Calculated properties

Task: estimate the MACE-MPA-0 (machine-learned potential) result for the HfCo₂Ga₅(100) surface (I4/mmm) (5.9 Å thick film).
Answer: E_surf 1.43 J/m^2

Q: What does r2SCAN give for the ThPt₂B₂C(100) surface (I4/mmm) (3.8 Å thick film)?
A: The DOS within ~0.2 eV of E_F is 0.438 states/eV per atom.

Q: What does B3PW91 give for Tl-site Cd (site 1 of 2) in KNaTl₂Br₄ (P2/m) (1 of 8 replaced)?
A: The computed electronic gap between occupied and empty levels is 1.692 eV, the total spin moment per cell is 1 μB and the maximum site-projected spin moment is 0.336 μB.

Q: What does HSE06 give for Mg₂Hf₃ZrIn₂ (Fmmm)?
A: The heat of formation is -0.11 eV atom⁻¹.

Q: What does rVV10 give for a neutral Ca-on-Mg antisite in CaMg2Cu4 (I4/mmm) (28-atom cell, from the pure elements) (remark: doubtful: it includes the strain energy of another functional's geometry)?
A: The defect formation enthalpy ΔH_f is 0.80 eV.

Task: estimate the TPSS result for a neutral S-site vacancy (4-fold site) in a sheet of Sn₂S₃ (S-rich environment, 30 atoms per supercell) (remark: doubtful: it includes the strain energy of another functional's geometry).
Answer: defect formation enthalpy ΔH_f 1.74 eV

Q: What does HSE06 give for Ba-site Gd in CsLi₂BaBr₅ (P4/mmm) (1 of 4 replaced)?
A: The computed width of the largest electronic gap close to E_F is 4.104 eV, the computed electronic gap between occupied and empty levels is 0.896 eV, the total spin moment per cell is 8 μB and the maximum site-projected spin moment is 7.613 μB.

Q: What does optPBE-vdW give for Ti₃WIr₂ (P4/mmm) (remark: doubtful: it includes the strain energy of another functional's geometry)?
A: The heat of formation is -0.65 eV atom⁻¹.